cubic CsSnBr3 was studied in r2SCAN+rVV10, where its electron effective mass equals 0.27 m0. Within r2SCAN, ZnIn2GeO6 (R3) is found to have an electron effective mass of 0.22 m0. Within r2SCAN+rVV10, InBr (Pm-3m) is found to have an electron effective mass of 0.18 m0. Within r2SCAN, CuZnSeBr (Pmmn) is found to have an electron effective mass of 0.18 m0.